α-quartz silica (P3_221), v_Si–H_i pair, net magnetization 0 μB (q = -1), 1 μB (q = -2) by HISS (remark: a lower electronic state was found; one charge is never the lowest (negative U); such values missed their lab check) -> E_opt (vertical), electron photoionization to the conduction band from charge -2 7.54 eV, Eem^vert (h⁺ capture, initial q = -2) 1.43 eV
wurtzite aluminum nitride (P6_3mc), Ir_Al defect, net magnetization 1 μB (q = -3), 0 μB (q = -4) by HSE06 (remark: an unsure charge correction; such energies were too low in their lab check) -> E_opt (vertical), electron photoionization to the conduction band from charge -4 0.86 eV, Eem^vert (h⁺ capture, initial q = -4) 4.73 eV
HfZrO4 (Pc), Y on Zr's site next to a vacancy of O, on the O site with 1 Hf + 2 Zr neighbours at a mean 2.11 Å, net spin 1 μB at charge +2 and 0 μB at charge +1 by DD-r2SCAN (remark: the host also self-traps holes; such values missed their lab check) -> vertical optical ionization energy, hole to the valence band, initial charge state +2 2.20 eV
A-type lanthana, C_O defect, total magnetic moment 1 μB for q = +1 and 2 μB for q = 0, metastable configuration at q = 0 by HSE06 (remark: one charge is never the lowest (negative U); such energies were too low in their lab check) -> E_opt (vertical), electron photoionization to the conduction band from charge 0 1.97 eV
zinc-blende GaAs (F-43m), Zn on Ga's site next to a vacancy of As, net spin 0 μB at charge 0 and 1 μB at charge -1, in a metastable form at charge 0 by HSE06 (remark: one charge is never the lowest (negative U); such energies were too low in their lab check) -> E_opt (vertical), electron photoionization to the conduction band from charge -1 0.64 eV, Eem^vert (h⁺ capture, initial q = -1) 0.71 eV
monoclinic hafnia, Mg_Hf–H_i pair, net magnetization 1 μB (q = 0), 0 μB (q = -1) by HSE06 (remark: one charge is never the lowest (negative U); the host also self-traps holes; such energies were too low in their lab check) -> vertical optical ionization energy, hole to the valence band, initial charge state 0 2.35 eV
rutile TiO2 (P42/mnm), interstitial H, net spin 0 μB at charge +1 and 1 μB at charge 0 by DD-r2SCAN (remark: depends on the cell's size; such values missed their lab check) -> E_opt (vertical), electron photoionization to the conduction band from charge 0 1.16 eV
diamond cubic Si (Fd-3m), Au on Si's site next to interstitial C, net spin 0 μB at charge -1 and 1 μB at charge -2 by HSE06 (remark: the same atoms are lower as another defect; the spin is unsure; may be a broken-symmetry spin state; such energies were too low in their lab check) -> E_opt (vertical), electron photoionization to the conduction band from charge -2 0.20 eV, Eem^vert (h⁺ capture, initial q = -2) 0.95 eV